alpha-Al2O3 (R-3c), Sn atom occupying an Al lattice site, overall spin moment 0 μB when the defect charge is +1, 1 μB when it is 0
functional: r2SCAN
remark: one charge is never the lowest (negative U); from an extrapolated curve; such barriers missed their lab check, and real ones can be far lower
classical capture barrier from the configuration-coordinate curves (electron capture at charge +1): 0.02 eV

HfS2 (P-3m1), 1T polytype, in tension along [10-10], other stresses relaxed
functional: r2SCAN+rVV10
remark: past the first instability in r2SCAN+rVV10
gap between the layers (at 15% tensile strain): 2.975 Å
gap between the layers (at 17.5% tensile strain): 2.957 Å
gap between the layers (at 20% tensile strain): 2.942 Å
gap between the layers (at 22.5% tensile strain): 2.931 Å
gap between the layers (at 25% tensile strain): 2.911 Å
gap between the layers (at 27.5% tensile strain): 2.888 Å

single hafnium adatom at an A-type step, with its square microfacet, on Cu(111)
functional: r2SCAN+rVV10
remark: this method missed its lab check on metal adatoms; the adatom is metastable, as it's lower once it enters or rearranges the surface
adsorption energy at the step's foot, from the free atom (negative if bound): -5.680 eV

HfZrO4 (Pc), C on O's site next to Sc on Hf's site, polar orthorhombic phase, Hf and Zr in alternate (001) planes, charge +1, on the O site with 2 Hf at 2.04 to 2.13 Å and 1 Zr at 2.17 Å, atom: C with 2 O at 1.44 to 1.56 Å, 1 Zr at 2.17 Å, 1 Sc at 2.24 Å and 1 Hf at 2.37 Å, part of the defect
functional: r2SCAN
remark: the ground state's spin is unsure
Bader charge of C (ground state): -0.04 e

CH2OH adsorbed on Mo(321) precovered with 1.2 C6H6 per nm², 1.67 nm² cell
functional: rev-vdW-DF2
remark: this method missed its lab check on clean surfaces; the clean surface's cell may differ in width
change in adsorption energy from the clean surface (positive if weaker): 0.08 eV

KTaO3 (Pm-3m), cleavage on the (100) plane, cubic perovskite structure, cut between atomic planes 2.00 Å apart, with K and O outermost on one side and Ta and O on the other
functional: r2SCAN
remark: may depend on the slab's thickness
largest atomic magnetic moment (rigidly separated, far apart): 0.31 μB

wurtzite AlN (P63mc), Mg on Al's site next to Y on Al's site, charge +1, spin 1, about C1 symmetry, nucleus: Mg with 4 N at 1.96 to 2.11 Å, part of the defect, 2.1 Å from the atom with the most spin
functional: HSE06
remark: the isotropic part lacks core polarization
principal ²⁵Mg hyperfine value (smallest in size): 0.98 MHz
principal ²⁵Mg hyperfine value (middle in size): 4.73 MHz
principal ²⁵Mg hyperfine value (largest in size): 5.21 MHz

amorphous GaZnO_x (Ga/Zn = 2/1), Ga atom (neighbours O at 1.87, 1.91, 1.98 and 2.00 Å; H at 1.68 Å; nearest metal Ga at 2.88 Å; 1.68 Å from the defect) at an O vacancy holding one H (charge +1; as H on metal; the missing O was bonded to 2 Ga and 1 Zn; nearest metals Ga at 1.7 Å, Zn at 1.8 Å, Ga at 3.0 Å, Zn at 3.3 Å and Ga at 3.5 Å)
functional: HSE06 ΔSCF on r2SCAN geometries
remark: not checked against measurements; a learned potential made the glass; without the cell's charged background, about 0.2 eV higher per unit of positive charge
core-level Ga 2p binding-energy shift (relative to its element's mean in the defect-free film): 0.09 eV

Ru(0001) with a quarter monolayer of atomic oxygen adsorbed at hcp hollows in a (2×2) arrangement, C atom (in C8H20N2Si; bonded to 3 H and C; one of 4 alike) of reacted SiH2(NEt2)2 (split into C8H20N2Si (on O and Ru) and 2 × H (on Ru)), 0.57 nm⁻² coverage
functional: PBEsol ΔSCF on r2SCAN+rVV10 geometries
remark: its lab check passed, but had no case like this; other products may be lower
core-level C 1s binding energy (from the Fermi level, calibrated to one measured line): 284.77 eV

amorphous GaZnO_x (Ga/Zn = 1/5), O atom (bonded to 1 Ga and 2 Zn at 1.83 to 1.94 Å), undefected host, quenched structure no. 5
functional: r2SCAN
remark: such values missed their lab check; a learned potential made the glass
quadrupole coupling C_Q of ¹⁷O: 3.37 MHz
field-gradient asymmetry η: 0.67

the reaction Ni(Me-amd)* + H* → Ni* + HMe-amd* on Al-terminated Ni2Al3(10-11), HMe-amd: N,N'-dimethylacetamidine, Me-amd: N,N'-dimethylacetamidinate
functional: rev-vdW-DF2
remark: this method missed its lab check
activation barrier from the separately adsorbed reactants: 1.59 eV

rock salt ZnO with Li on 8.33% of the cation sites and compensating vacancies on 4.17% of the O sites, stress-free, one quasi-random Zn44Li4O46 cell
functional: r2SCAN
remark: not checked against measurements
lattice constant a: 4.260 Å

aqueous Zr-O scission with HF2⁻ as the etching species (Zr(OH)3-OZr(OH)3 cluster for ZrO2), plus 2 explicit H2O, etchant conc. 1 M, route beginning with attachment of the incoming group to the metal
functional: r2SCAN-D4/SMD//B3LYP-D4
remark: this method missed its lab check; includes the metal's uptake of water; the metal may hold too few waters; forms with a further bridge, which can be much lower, were left out
Gibbs energy of the reactant complex relative to the separated reactants (25 °C): -34.6 kJ/mol
Gibbs energy of the first transition state relative to the separated reactants (Zr-F forms, 25 °C): -24.9 kJ/mol
Gibbs energy of the first intermediate relative to the separated reactants (with the bond whole and a new group other than water on the metal, 25 °C): -84.1 kJ/mol
Gibbs energy of the second transition state relative to the separated reactants (Zr-F forms, 25 °C): -71.5 kJ/mol
Gibbs energy of the second intermediate relative to the separated reactants (with the bond whole and a new group other than water on the metal, 25 °C): -132.3 kJ/mol
Gibbs energy of the third transition state relative to the separated reactants (H transfer, 25 °C): -82.1 kJ/mol

N on an O site at the (110) twin boundary of monoclinic HfO2, substituting on the most compressed O site, charge -1, one solute atom per 1.15 nm²
functional: r2SCAN
remark: not checked against measurements; no finite-size charge correction
segregation energy from a substitutional site in bulk HfO2 (negative if bound): 0.01 eV

NbSi2 (P6222), Y on Si's site
functional: PBEsol on r2SCAN geometries
remark: not checked against measurements
solution energy (against bulk Y and bulk Si): 2.97 eV

the sublimation La2(C5H4Me)4(OiPr)2(s) → La2(C5H4Me)4(OiPr)2(g), molecular crystal, space group P21/c, 2 formula units per primitive cell, hypothetical packing copied from the Y analogue
functional: rev-vdW-DF2
remark: this method missed its lab check on differences between like compounds; this functional's sublimation energies depend on the pseudopotentials
static sublimation energy (no vibrations): 173.2 kJ/mol
sublimation enthalpy at 298 K (estimated as the static energy minus 2RT): 168.3 kJ/mol
energy to separate the crystal into unrelaxed molecules: 178.7 kJ/mol
energy change of a free molecule on relaxing from its shape in the crystal: -5.4 kJ/mol